Q: What does PBEsol ΔSCF on r2SCAN+rVV10 geometries give for a Si atom (bonded to 3 H and N) of intact adsorbed SiH3(NMe2) on bare Si(100), with buckled dimers (p(2×2)) (coverage 0.85 per nm²) (remark: not checked against measurements; at best metastable, as a reacted form is lower)?
A: The core-level Si 2p3/2 binding-energy shift (relative to Si bonded to 3 H and N in gaseous SiH3(NMe2)) is -0.58 eV.

Q: What does PBEsol ΔSCF on r2SCAN+rVV10 geometries give for a Si atom (bonded to H and 3 Cl, and to O of the surface) of intact adsorbed SiHCl3 on bare (0001) surface of α-Al$_2$O$_3$ (coverage = 0.73/nm2) (remark: not checked against measurements; at best metastable, as a reacted form is lower; a bond of the surface opens)?
A: The core-level Si 2p3/2 binding-energy shift (relative to Si bonded to H and 3 Cl in gaseous SiHCl3) is -0.83 eV.

Task: estimate the HSE06 ΔSCF on r2SCAN+rVV10 geometries result for a Si atom (in C4H12NOSi; bonded to H, O and N, and to O of the surface) of the adsorbed product of the step O-SiH2(NEt2)* + N2O → O-SiH(NEt2)(OH)* + N2 (earlier: SiH2(NEt2)2 binds at O-H and loses NEt2 as HNEt2) on α-cristobalite SiO$_2$(101) slab with single (Q3) silanols at a coverage of 4.9 nm⁻² (coverage = 0.61/nm2) (remark: not checked against measurements; the product may have lower forms).
Answer: core-level Si 2p3/2 binding-energy shift (relative to Si bonded to 2 H and 2 N in gaseous SiH2(NEt2)2) 1.45 eV

Q: What does r2SCAN ΔSCF on r2SCAN+rVV10 geometries give for a Si atom (bonded to 4 C) of intact adsorbed SiMe4 on Ru(0001)-(2×2) with 0.25 ML of O in hcp sites (coverage = 0.99/nm2) (remark: not checked against measurements; the hole is probably overscreened in this small cell)?
A: The core-level Si 2p3/2 binding-energy shift (relative to Si bonded to 4 C in gaseous SiMe4, after adding the adsorbate-free surface's work function) is -0.51 eV and the final-state (screening) part of the Si 2p3/2 shift (relative to Si bonded to 4 C in gaseous SiMe4, after adding the adsorbate-free surface's work function) is -1.52 eV.

Q: What does HSE06 ΔSCF on r2SCAN+rVV10 geometries give for a Si atom (bonded to 3 H and N, and to O of the surface) of intact adsorbed trisilylamine on bare MgO(100) (coverage 0.71 per nm²) (remark: not checked against measurements; at best metastable, as a reacted form is lower)?
A: The core-level Si 2p3/2 binding-energy shift (relative to Si bonded to 3 H and N in gaseous SiH3(NSi2H6)) is -1.57 eV.

Task: estimate the HSE06 ΔSCF on r2SCAN+rVV10 geometries result for a Si atom (in Cl5Si2; bonded to 2 Cl and Si, and to O of the surface) of reacted Si2Cl6 (split into Cl5Si2 (on Hf and O) and Cl (on Hf)) on HfO$_2$(-111) (monoclinic, hydroxylated, 2.3 terminal OH nm⁻² + 2.3 bridging OH nm⁻²) (coverage = 0.76/nm2) (remark: not checked against measurements; other products may be lower).
Answer: core-level Si 2p3/2 binding-energy shift (relative to Si bonded to 3 Cl and Si in gaseous Si2Cl6) -2.06 eV

Task: estimate the r2SCAN ΔSCF on r2SCAN+rVV10 geometries result for a Si atom (in C3H9Si; bonded to 3 C, and to O of the surface) of reacted SiMe3Cl (split into C3H9Si (on O) and Cl (with no bond to the surface)) on OH/H-terminated Ge(100)-(2×1) (one of each per dimer, all OH on the same side of the dimer row) (coverage = 0.78/nm2) (remark: not checked against measurements; other products may be lower).
Answer: core-level Si 2p3/2 binding-energy shift (relative to Si bonded to 3 C and Cl in gaseous SiMe3Cl) -1.03 eV, initial-state part of the Si 2p3/2 shift (relative to Si bonded to 3 C and Cl in gaseous SiMe3Cl) 0.25 eV and final-state (screening) part of the Si 2p3/2 shift (relative to Si bonded to 3 C and Cl in gaseous SiMe3Cl) -1.28 eV

Task: estimate the r2SCAN ΔSCF on r2SCAN+rVV10 geometries result for a Si atom (in C6H18N3Si; bonded to 3 N, and to O of the surface) of reacted SiH(NMe2)3 (split into C6H18N3Si (on O and Zn) and H (on Ga)) on bare amorphous InGaZnO4 (coverage 0.86 per nm²) (remark: not checked against measurements; one small patch, and a learned potential made the glass; other products may be lower).
Answer: core-level Si 2p3/2 binding-energy shift (relative to Si bonded to H and 3 N in gaseous SiH(NMe2)3) 1.32 eV, initial-state part of the Si 2p3/2 shift (relative to Si bonded to H and 3 N in gaseous SiH(NMe2)3) 2.23 eV and final-state (screening) part of the Si 2p3/2 shift (relative to Si bonded to H and 3 N in gaseous SiH(NMe2)3) -0.91 eV

Q: What does RPBE ΔSCF on r2SCAN+rVV10 geometries give for a Si atom (bonded to 3 Rh of the surface) of the adsorbed product of the step SiH3* → SiH2* + H* (earlier: SiH4 dissociates at its bond to H) on pristine rhodium (111) substrate (coverage = 1.01/nm2) (remark: not checked against measurements; two H had left the Si atom beforehand, which the equation doesn't show; the product may have lower forms)?
A: The core-level Si 2p3/2 binding-energy shift (relative to Si bonded to 4 H in gaseous SiH4, after adding the adsorbate-free surface's work function) is -3.43 eV.

Task: estimate the PBEsol ΔSCF on r2SCAN+rVV10 geometries result for a Si atom (in SiH3; bonded to 3 H, and to Si and Ti of the surface) of reacted Si2H6 (split into 2 × SiH3 (on Si and Ti)) on clean C54-TiSi$_2$(001) (coverage = 0.64/nm2) (remark: not checked against measurements; the thin slab distorts; the surface is metastable, as it has a lower form; other products may be lower).
Answer: core-level Si 2p3/2 binding-energy shift (relative to Si bonded to 3 H and Si in gaseous Si2H6, after adding the adsorbate-free surface's work function) -2.71 eV

Q: What does r2SCAN ΔSCF on r2SCAN+rVV10 geometries give for a Si atom (bonded to N and 3 C; one of 2 alike) of intact adsorbed SiMe3(NHSiMe3) on hydroxylated (-111) surface of monoclinic ZrO$_2$ with 4.5 bridging OH groups per nm² (coverage = 0.75/nm2) (remark: not checked against measurements; a bond of the surface opens)?
A: The core-level Si 2p3/2 binding-energy shift (relative to Si bonded to N and 3 C in gaseous SiMe3(NHSiMe3)) is -0.29 eV, the initial-state part of the Si 2p3/2 shift (relative to Si bonded to N and 3 C in gaseous SiMe3(NHSiMe3)) is 0.80 eV and the final-state (screening) part of the Si 2p3/2 shift (relative to Si bonded to N and 3 C in gaseous SiMe3(NHSiMe3)) is -1.09 eV.

Task: estimate the r2SCAN ΔSCF on r2SCAN+rVV10 geometries result for a Si atom (bonded to H and 3 Cl) of intact adsorbed SiHCl3 on clean RuAl(110) slab (coverage = 1.00/nm2) (remark: not checked against measurements; at best metastable, as a reacted form is lower).
Answer: core-level Si 2p3/2 binding-energy shift (relative to Si bonded to H and 3 Cl in gaseous SiHCl3, after adding the adsorbate-free surface's work function) -1.78 eV, initial-state part of the Si 2p3/2 shift (relative to Si bonded to H and 3 Cl in gaseous SiHCl3, after adding the adsorbate-free surface's work function) 0.84 eV and final-state (screening) part of the Si 2p3/2 shift (relative to Si bonded to H and 3 Cl in gaseous SiHCl3, after adding the adsorbate-free surface's work function) -2.62 eV